{"compound": "La₄Ge₂I₃", "space_group": "P3̄m1", "method": "linear response in r2SCAN", "electron-phonon coupling λ": 0.25}